{"formula": "tetragonal C5 Mo1 V4", "sg": "I4/m", "xc": "DFT (r2SCAN)", "magnetic moment [μB/atom]": 0.0}
{"formula": "tetragonal F1 Li1 Sr1 Te1", "sg": "P4/nmm", "xc": "DFT (r2SCAN)", "magnetic moment [μB/atom]": 0.0}
{"formula": "monoclinic O7 Ra1 S2", "sg": "C2/c", "xc": "r2SCAN+rVV10", "magnetic moment [μB/atom]": 0.0}
{"formula": "monoclinic F2 Li2 O4 P1 V1", "sg": "C2", "xc": "DFT (r2SCAN)", "magnetic moment [μB/atom]": 0.0}